[r2SCAN meta-GGA] Ti5O (#15): absorptive part ε_2 of the interband dielectric function averaged from 800 to 2500 nm = 37
[r2SCAN meta-GGA] Sr2CaRh4Sb3 (P-4m2): absorptive part ε_2 of the interband dielectric function averaged from 800 to 2500 nm = 27
[r2SCAN meta-GGA] Zr2PdAu3Al2 (#156): absorptive part ε_2 of the interband dielectric function averaged from 800 to 2500 nm = 22
[r2SCAN meta-GGA] Y2MgGa2 (P4/mbm): absorptive part ε_2 of the interband dielectric function averaged from 800 to 2500 nm = 33
[r2SCAN meta-GGA] HoCr2Si2 (#139): absorptive part ε_2 of the interband dielectric function averaged from 800 to 2500 nm = 19
[r2SCAN+rVV10] CsLuAgTe3 (Cmcm): absorptive part ε_2 of the interband dielectric function averaged from 800 to 2500 nm = 6.5
[r2SCAN meta-GGA] SmIr2B2 (#70): absorptive part ε_2 of the interband dielectric function averaged from 800 to 2500 nm = 18
[r2SCAN meta-GGA] La3CoGa10 (#47): absorptive part ε_2 of the interband dielectric function averaged from 800 to 2500 nm = 31
[r2SCAN meta-GGA] Rh3IrCu (#2): absorptive part ε_2 of the interband dielectric function averaged from 800 to 2500 nm = 124
[r2SCAN meta-GGA] Sc3Ni8Cu (R3m): absorptive part ε_2 of the interband dielectric function averaged from 800 to 2500 nm = 54
[r2SCAN meta-GGA] PrRe2 (P63/mmc): absorptive part ε_2 of the interband dielectric function averaged from 800 to 2500 nm = 71
[r2SCAN meta-GGA] Ca2Ir2Sn3 (#12): absorptive part ε_2 of the interband dielectric function averaged from 800 to 2500 nm = 21
[r2SCAN meta-GGA] HfTiCu (I4mm): absorptive part ε_2 of the interband dielectric function averaged from 800 to 2500 nm = 40
[r2SCAN meta-GGA] Y2Pt3Zn (#194): absorptive part ε_2 of the interband dielectric function averaged from 800 to 2500 nm = 29
[r2SCAN meta-GGA] YZnSn2 (P4/nmm): absorptive part ε_2 of the interband dielectric function averaged from 800 to 2500 nm = 27
[r2SCAN meta-GGA] Zr6BSb2 (#189): absorptive part ε_2 of the interband dielectric function averaged from 800 to 2500 nm = 34
[r2SCAN meta-GGA] Mg4Pd3As (#166): absorptive part ε_2 of the interband dielectric function averaged from 800 to 2500 nm = 31
[r2SCAN meta-GGA] Ag5Au6Bi (#71): absorptive part ε_2 of the interband dielectric function averaged from 800 to 2500 nm = 60
[r2SCAN meta-GGA] Sc2NiAl3 (P63/mmc): absorptive part ε_2 of the interband dielectric function averaged from 800 to 2500 nm = 37
[r2SCAN meta-GGA] Sr2Pd6GaSi (#12): absorptive part ε_2 of the interband dielectric function averaged from 800 to 2500 nm = 25
[r2SCAN meta-GGA] La5Ir2Ge5 (#12): absorptive part ε_2 of the interband dielectric function averaged from 800 to 2500 nm = 36
[r2SCAN meta-GGA] TiCoB (#189): absorptive part ε_2 of the interband dielectric function averaged from 800 to 2500 nm = 29
[r2SCAN meta-GGA] LaMg6Ag6 (#71): absorptive part ε_2 of the interband dielectric function averaged from 800 to 2500 nm = 56
[r2SCAN meta-GGA] Ca3LaPt8 (#156): absorptive part ε_2 of the interband dielectric function averaged from 800 to 2500 nm = 40
[r2SCAN meta-GGA] PdP4 (#14): absorptive part ε_2 of the interband dielectric function averaged from 800 to 2500 nm = 19
[r2SCAN meta-GGA] TaCuGa (#139): absorptive part ε_2 of the interband dielectric function averaged from 800 to 2500 nm = 28
[r2SCAN meta-GGA] CaOs2P2 (I4/mmm): absorptive part ε_2 of the interband dielectric function averaged from 800 to 2500 nm = 15
[r2SCAN meta-GGA] La3NiAl5 (#189): absorptive part ε_2 of the interband dielectric function averaged from 800 to 2500 nm = 32
[r2SCAN meta-GGA] V11Ir (#71): absorptive part ε_2 of the interband dielectric function averaged from 800 to 2500 nm = 31
[r2SCAN meta-GGA] RhIr4Al5 (#123): absorptive part ε_2 of the interband dielectric function averaged from 800 to 2500 nm = 24
[r2SCAN meta-GGA] TaGaAl2 (#139): absorptive part ε_2 of the interband dielectric function averaged from 800 to 2500 nm = 11
[r2SCAN meta-GGA] TaMn3Rh4 (#123): absorptive part ε_2 of the interband dielectric function averaged from 800 to 2500 nm = 36